DFT results

Hf3Si (001) surface (No. 86) | r²SCAN | surface energy γ: 2.10 J/m²
NiGa35N36 (10-10) surface (No. 156) | r²SCAN | surface energy γ: 1.82 J/m²
Gd2Os (Fm-3m), (111) surface | r²SCAN+rVV10 | surface energy γ: 1.12 J/m²
Sc2AgGe2 (301) surface (No. 127) | r²SCAN | surface energy γ: 1.23 J/m²
ZrNb2Fe9 (01-12) surface (No. 166) | r²SCAN | surface energy γ: 2.57 J/m²
Mg2IrCu3 (21-31) surface (No. 166) | GGA-PBEsol | surface energy γ: 1.65 J/m²
Ag2TaNbO6 (101) surface (No. 123) | r²SCAN | surface energy γ: 1.04 J/m²
Ca2CdP2 (Cmc21), (150) surface | r²SCAN | surface energy γ: 0.86 J/m²
W7Mo (10-14) surface (No. 166) | r²SCAN | surface energy γ: 3.65 J/m²
RuIn2 (331) surface (No. 225) | r²SCAN | surface energy γ: 1.12 J/m²
La2HfO5 (210) surface (No. 62) | r²SCAN | surface energy γ: 0.84 J/m²
Ca2PtN2 (013) surface (No. 71) | r²SCAN | surface energy γ: 1.01 J/m²